CaSiAsP (I212121)
functional: r2SCAN
density ρ: 3.16 g cm⁻³
E_hull (compound itself excluded from the hull): 58 meV/atom
cohesive energy per atom: 3.99 eV atom⁻¹

PdPt8 (I4/mmm)
functional: r2SCAN
density ρ: 20.16 g cm⁻³
E_hull (compound itself excluded from the hull): 5 meV/atom
cohesive energy per atom: 5.51 eV atom⁻¹
DOS at the Fermi level: 1.52 per eV per atom

AlCo3Y2 (R-3m), NSP calculation
functional: r2SCAN
density ρ: 6.71 g cm⁻³
cohesive energy per atom: 4.45 eV atom⁻¹
DOS at the Fermi level: 0.755 per eV per atom

CaNi2Zn3 (P6/mmm)
functional: r2SCAN+rVV10
density ρ: 6.45 g cm⁻³
E_hull (compound itself excluded from the hull): -32 meV/atom
cohesive energy per atom: 3.15 eV atom⁻¹
DOS at the Fermi level: 0.50 per eV per atom

AsCsEuS3 (P2_1/c)
functional: r2SCAN+rVV10
density ρ: 4.55 g cm⁻³
E_hull (compound itself excluded from the hull): 20 meV/atom
cohesive energy per atom: 3.96 eV atom⁻¹

SiTi8 (C2/m)
functional: r2SCAN
density ρ: 4.54 g cm⁻³
E_hull (compound itself excluded from the hull): 92 meV/atom
cohesive energy per atom: 4.83 eV atom⁻¹
DOS at the Fermi level: 0.82 per eV per atom

Pd13B2 (P-1)
functional: r2SCAN
density ρ: 11.01 g cm⁻³
E_hull (compound itself excluded from the hull): 17 meV/atom
cohesive energy per atom: 4.54 eV atom⁻¹
DOS at the Fermi level: 0.72 per eV per atom

F5Sr2 (C2/m)
functional: r2SCAN
density ρ: 3.87 g cm⁻³
E_hull (compound itself excluded from the hull): 33 meV/atom
cohesive energy per atom: 4.75 eV atom⁻¹